Calculated properties

crystal	space group	theory	ΔH_mix relative to Cu₂ZnGeS₂Te₂ (C2) and Cu₂ZnGeS₂Se₂ (C2) [meV per atom]
ordered Cu₂ZnGeS₂Te₁.₅Se₀.₅	P1, #1	HSE	6.292